We ran r2SCAN on the (-121) twin boundary in monoclinic ZrO2 (remark: not checked against measurements; a lower structure may exist) and found that its W_sep (to plain, relaxed crystal faces) is 2.00 J m⁻². We ran rev-vdW-DF2 on SiH2F2* → SiHF2* + H* on C49 TiSi2(021) (Si-terminated, a < c < b setting) and found that its Si-H bond length in the transition state (breaking bond) is 2.03 angstrom, its imaginary frequency of the transition state (magnitude, rigid slab) is 64 cm^-1, its Q_ads^TS (Bader, net) is -0.74 e and its E_ZPE(TS) − E_ZPE(IS) is -0.08 eV. When the gas-phase ion-pair formation e⁻ + SnMeBr → SnMe⁺ + Br⁻ + e⁻ is calculated with B2GP-PLYP-D3(BJ)//ωB97X-D3(BJ) (remark: not checked against measurements), the minimum energy thermochemically required for the reaction at 0 K is 6.96 eV. We ran ωB97X-D3(BJ) on gaseous AcOnBu (name: butyl acetate) and found that its ZPVE is 4.802 eV. When the initial uptake of (cyclopentadienyl)tris(dimethylamido)hafnium after the inhibitor butyl(dimethylamino)dimethylsilane (100 Pa; a layer with a one-molecule gap in each cell wherever it stays) on clean Cu(111) vs. amorphous SiO2 with 4.1 OH/nm² (precursor supplied at 10 Pa) is calculated with transition-state theory on r²SCAN+rVV10 (no better than guessing on published processes) (remark: this method missed its lab check on sticking probabilities; first steps on ideal surfaces, not a film's selectivity; one patch of a glass that a learned potential made; the slab has a lower form; this approach missed its lab check on selectivity; uptake on Cu(111) is rough; uptake on SiO2 may be too high), the base-10 logarithm of the uptake rate on Cu(111) relative to SiO2 at 150 °C is 0.0, the base-10 logarithm of the uptake rate on Cu(111) relative to SiO2 at 250 °C is -0.1 and the base-10 logarithm of the uptake rate on Cu(111) relative to SiO2 at 350 °C is -0.1. We ran HISS on interstitial hydrogen near the interface between amorphous Al2O3 and the underlying amorphous InGa3Zn2O8 (amorphous InGa3Zn2O8 layer, 0.6 Å away from interface 1, bonded to 1 oxygen when the charge is +1, and to 1 gallium and 1 zinc when it is -1) (remark: one site in one model; one charge is only metastable; the glass itself may hold the carrier; its depth differs with its charge; the same calculation in HSE06 missed its lab check) and found that its (+1/-1) charge transition level above the VBM of amorphous InGa3Zn2O8 is 4.57 eV. When the gas-phase dissociation PhCOOH⁻ → Ph⁻ + HOCO (parent molecule: benzoic acid) is calculated with ωB97M-V//ωB97X-D3(BJ) (remark: not checked against measurements), the E_diss at 0 K is 3.69 eV. When the reaction Al-O + CH3OH → Al-OCH3 + H-O of one molecule with one Al-O bond in glassy Al2O3 (local geometry of one bond selected for a low transition state: length 1.73 Å, Al–O–Al angles involving it 127° and 134°, 4 O nearest neighbours at the attacked Al, 3 Al at the leaving O) is calculated with transition-state theory on r²SCAN+rVV10 (remark: not checked against measurements; a learned potential made the glass; other bonds change too; may be several orders of magnitude too high; the search is unsure in glasses with a metal; the attacked bond doesn't fully break; includes a lasting rearrangement of the glass; no tunnelling or back reaction), the log₁₀ of the pseudo-first-order rate constant per bond in s⁻¹, in equilibrium with gas at 1 bar and 25 °C is -17.1. When the reaction Ni* + Cl* + H2(g) → NiH* + HCl(g) at a top Ni atom (originally bonded to 5 Cl) on NiCl2(10-14) surface (surface unit cell of 1.44 nm²) is calculated with RPBE//r²SCAN+rVV10 (remark: not checked against measurements; a state may be metastable), the reaction energy of the ligand's uptake is 1.16 eV. When the gas-phase reaction SH2 → SH + H is calculated with ωB97M(2)//PBE0-D3(BJ) (remark: not checked against measurements), the bond-breaking enthalpy at 298 K is 380.5 kJ mol⁻¹. When Ge(OGeH3)(OH)2-OGeH3 dissolved in water (prior to attack on the bond marked by the dash) is calculated with ωB97M-V/SMD//B3LYP-D4, the Wiberg bond order between the central Ge and the leaving O is 0.79, the intrinsic atomic orbital (IAO) charge on the Ge center is 1.76 e, the leaving-oxygen IAO charge is -0.94 e, the E_HOMO is -10.686 eV and the lowest unoccupied MO energy (orbital may be spatially diffuse) is 0.555 eV. We ran optB88-vdW//r²SCAN+rVV10 on pentanenitrile adsorbed on pristine Cu(111) (0.88 nm² surface unit cell) (remark: not checked against measurements) and found that its adsorption energy for molecular (undissociated) adsorption, negative if favourable is -0.80 eV. When P at the B position in cubic AsB is calculated with HSE06, the (2+/+) level relative to the valence band maximum is 0.94 eV, the (2+/+) level's depth below the conduction band minimum is 0.89 eV, the (+/0) level relative to the valence band maximum is 1.35 eV and the (+/0) level's depth below the conduction band minimum is 0.48 eV. When famatinite Cu3S4Sb (r²SCAN geometry) is calculated with r2SCAN (remark: it has a gap, or nearly one, in some functional, so may be no metal), the mean Fermi velocity vF is 2.51 ×10⁵ m/s. When the loss of one H atom from adsorbed C2H5 to the Rh(111) surface, leaving C2H4* and H* is calculated with RPBE//rev-vdW-DF2 (remark: not checked against measurements), the ΔrE for separately adsorbed species is -0.21 eV. We ran r²SCAN molecular dynamics on the recoil ejection of SiCl from the surface of chlorine-terminated silicon (111) surface with one Cl on each topmost atom (8.435 eV of recoil energy imparted along the outward normal to the entire SiCl moiety, attached via 3 Si–Si bonds with its Si lying 2.06 Å beneath the topmost atom, 1.15 nm² simulation cell, 0 K, single run) and found that its maximum retarding force on the recoiling SiCl fragment is 4.55 eV/Å, its SiCl rise at max. force is 1.09 angstrom, its polar angle of the SiCl flight direction upon escape from the surface is 3 degrees, its lateral KE of the ejected SiCl as it comes clear is 0.00 eV, its KE_rot + KE_vib of SiCl as it clears the surface is 0.13 eV and its kinetic energy Ek of the slab as the SiCl comes free of the surface is 1.09 eV. When a Zn atom (bonded to 5 O; 3.90 Å from the defect) at an O vacancy holding two H (charge 0; as two H on metals; the missing O was bonded to 2 In and 1 Ga; nearest metals In at 1.8 Å, Ga at 1.8 Å, In at 2.3 Å, Ga at 3.1 Å and Ga at 3.2 Å) in amorphous 1:3:2 indium-gallium-zinc oxide is calculated with r2SCAN (remark: such values missed their lab check; a learned potential made the glass), the nuclear quadrupole coupling constant C_Q of ⁶⁷Zn is -13.5 MHz and the asymmetry parameter of the nuclear quadrupole interaction is 0.29. When missing O atom near the interface of amorphous ZrO2 with amorphous Al2O3 (at a depth of 0.9 Å in amorphous Al2O3 from interface 1, with 2 Al and 1 Zr nearest neighbors, EF = E_VBM of a-ZrO2, relative to molecular O2) is calculated with HSE06 (remark: one site in one model; includes a wider rearrangement of the stack; not converged with the cell's size; not checked against measurements), the formation energy of the +1 charge state is 2.53 eV and the formation energy of the 0 charge state is 6.19 eV. We ran transition-state theory on r²SCAN+rVV10 on the reaction Si-CH3 + H2O → Si-OH + CH4 of one molecule with one Si-CH3 bond in carbon-doped oxide (SiCOH) with one CH3 for every three Si (amorphous Si30C10O55H30 model) (single site chosen for a low-energy product: bond length 1.83 Å, Si under attack with 3 O and 1 C neighbors, departing C with 3 H and 1 Si neighbors and angles to the bond of 109°, 112° and 113°) (remark: not checked against measurements; the glass is a bond-switching model; may be several orders of magnitude too high; no tunnelling or back reaction) and found that its log10 of the rate constant in s⁻¹ from the pre-reaction complex at 25 °C is -11.2 and its log₁₀ of the pseudo-first-order rate constant per bond in s⁻¹, in equilibrium with gas at 1 bar and 25 °C is -19.3. When gas-phase ligand exchange between MoF6 and AlH(CH3)2 to form MoHF5 and Al(CH3)2F is calculated with transition-state theory with Eckart tunneling on ωB97M-V//ωB97X-D3(BJ) (remark: not checked against measurements; overstated, as the saddle lies below the reactants; the pair may be trapped as a complex), the decadic logarithm of the fraction of reactive collisions in the infinite-pressure limit at 100 °C is -4.5, the decadic logarithm of the fraction of reactive collisions in the infinite-pressure limit at 200 °C is -4.5, the decadic logarithm of the fraction of reactive collisions in the infinite-pressure limit at 300 °C is -4.5 and the decadic logarithm of the fraction of reactive collisions in the infinite-pressure limit at 400 °C is -4.5. When Fe on Ti's site in anatase TiO2 (I41/amd) (charge 0, spin 2, about D2d symmetry, nucleus: O with 1 Fe at 1.83 Å and 2 Ti at 2.01 Å, 1.83 Å from the atom with the most spin, mean of 2 alike) is calculated with DD-PBE0 on HSE06 geometries, the ¹⁷O hyperfine coupling (Axx + Ayy + Azz)/3 is -4.47 MHz, the b(¹⁷O) in A∥ = a + 2b is 4.86 MHz, the ¹⁷O quadrupole coupling constant is -4.23 MHz and the Voronoi spin population of the atom is 0.036 electrons. When the gas-phase ion-pair formation e⁻ + IrO2(OH)2 → IrO2(OH)⁺ + OH⁻ + e⁻ is calculated with B2GP-PLYP-D3(BJ)//ωB97X-D3(BJ) (remark: not checked against measurements; spin-contaminated), the minimum energy thermochemically required for the reaction at 0 K is 10.57 eV. When the gas-phase reaction Al(NEt2)3 + NH3 → Al(NH2)(NEt2)2 + HNEt2 is calculated with ωB97M-V//PBE0-D3(BJ) (remark: not checked against measurements; the saddle lies below the separated products; the reactants first form a complex; the barrier from the reactants' complex may be much higher), the Δ‡H (one step, 298 K, from separated reactants) is -30.0 kJ mol⁻¹, the Gibbs free energy of activation at 298 K and 1 bar (one step, relative to separated reactants) is 21 kJ mol⁻¹, the Gibbs free energy of activation at 500 K and 1 bar (one step, relative to separated reactants) is 55 kJ mol⁻¹ and the Gibbs free energy of activation at 700 K and 1 bar (one step, relative to separated reactants) is 88 kJ mol⁻¹. We ran r²SCAN+rVV10 on GeCl4 adsorbate on a substrate-free MoS2 monolayer (coverage 0.72 × 10¹⁴ cm⁻², molecular state) and found that its energy cost of deforming the surface to its adsorbed geometry is 0.00 eV, its energy cost of distorting the adsorbate from its free geometry to its adsorbed geometry is 0.00 eV, its interaction energy of the strained adsorbate and surface in the distortion/interaction analysis is -0.39 eV, its change in nonlocal dispersion energy on adsorption is -0.31 eV, its adsorption ΔZPE is 0.01 eV and its maximum adsorbate vibrational wavenumber (harmonic approximation) is 450 cm^-1. We ran rev-vdW-DF2//r²SCAN+rVV10 on tricarbonyl(trimethylenemethane)ruthenium adsorbed on a full inhibitor layer of acetylacetone (enol) (bound by Hacac + NH2* → C5H7O2* + NH3; 3.4 per nm²), less one molecule per cell, on amorphous Si3N4 with surface densities of 4.3 NH2 and 4.3 NH per nm² (1.16 nm² surface unit cell) (remark: not checked against measurements; one patch of a glass that a learned potential made; the slab has a lower form) and found that its adsorption energy for molecular (undissociated) adsorption, negative if favourable is -0.58 eV. We ran B3LYP-D4/C-PCM on the third transition state in the aqueous cleavage of the Si-H bond of Si(OH)F2-H by HF2⁻ (3 further explicit waters, etchant at 1 mol/L, associative path; at this point: Si-H breaks and H transfer) and found that its Si-H bond distance (bond to the leaving group) is 1.669 angstrom and its magnitude of the imaginary frequency ν‡ is 740 cm^-1. When Ge at the Ga position in GaInO4Zn (R3m) (orientationally averaged, ordered configuration, +1 charge state, without scattering by free carriers) is calculated with PBEsol (partly with r²SCAN force constants) + T-matrix and Boltzmann transport (remark: the same calculation in r2SCAN missed its lab check on dopants that give free carriers; the defect's scattering is probably a little low; the real, disordered material conducts heat much less well), the κL at 300 K with 1 × 10¹⁷ defects/cm³ is 23.2 W/m·K, the κph (T = 300 K, n_def = 1 × 10¹⁸ cm⁻³) is 23.2 W/m·K, the lattice thermal conductivity at 300 K for a defect concentration of 1 × 10¹⁹ cm⁻³ is 23.2 W/m·K, the κL at 300 K with 1 × 10²⁰ defects/cm³ is 22.8 W/m·K and the lattice part of the thermal conductivity at 300 K with 1 × 10²¹ defects per cm³ is 20.1 W/m·K. When an unsupported 2.99-nm-thick nanosheet with (0001) faces, made of Ru (P6_3/mmc) (14 layers of atoms, upper face decorated with ordered oxygen adatoms at an areal density of 7.9 nm⁻²) is calculated with r2SCAN, the adsorption height of O relative to the highest film atom is 1.16 angstrom and the closest contact distance from adsorbed oxygen to any ruthenium atom is 1.98 angstrom. We ran r²SCAN+rVV10 on the short-circuited W(110)/Pca2_1-Hf0.5Zr0.5O2(001)/W(110) heterostructure (8 cation planes thick, ordered alloy, bcc W strained to fit the film, abrupt single-domain model, polarization counted from cubic fluorite, with Nb in place of all the outermost cations and 1/2 O added for each outermost cation at its top interface, polarized toward the top interface, planes counted from the interface that the polarization points away from) (remark: not checked against measurements) and found that its local density of states at the Fermi energy in cation plane 1 is 0.10 per eV per cation, its local density of states at the Fermi energy in cation plane 2 is 0.0061 per eV per cation, its local density of states at the Fermi energy in cation plane 3 is 0.00031 per eV per cation, its local density of states at the Fermi energy in cation plane 4 is 2.8e-05 per eV per cation, its local density of states at the Fermi energy in cation plane 5 is 7.4e-05 per eV per cation and its local density of states at the Fermi energy in cation plane 6 is 0.00090 per eV per cation. We ran LDA on TiO2 (rutile) ((100) film strained 50% of the way to the lattice of IrO2, space group P42nm, the ideal rutile cell's axes) (remark: the same calculation in r2SCAN+rVV10 missed its lab check; functionals give different space groups; the cell is polar, so this may be a frozen ferroelectric's response; r2SCAN+rVV10 missed a lab check of how strain shifts anatase's soft mode; undoped rutile TiO2 comes out much too soft) and found that its soft TO mode frequency for E ∥ a is 142 cm^-1, its soft-mode frequency (E ∥ b) is 144 cm^-1, its soft-mode frequency along the c axis is 149 cm^-1, its soft-mode share of the a-axis lattice permittivity is 0.96, its soft-mode dielectric strength normalised to the sum over all polar phonons (E ∥ b) is 0.96 and its Δε_soft/ε_ion along c is 1. When O–Si bond scission of SiO* to O* + Si* over the Al termination of θ-CuAl2(001) is calculated with r²SCAN+rVV10//rev-vdW-DF2 (remark: the same calculation in rev-vdW-DF2 missed its lab check), the activation energy (Ea) relative to the adsorbed reactant state is 0.54 eV and the apparent activation barrier, referenced to the gas-phase reactant is -2.43 eV. We ran PBEsol on Nb at the Σ11 (113)[1-10] symmetric tilt grain boundary in bcc Mo (one solute atom per 0.99 nm²) (remark: the same calculation in r2SCAN missed its lab check) and found that its ΔE_seg for the most stable segregation site, bulk Mo substitutional reference (negative = attractive) is -0.52 eV.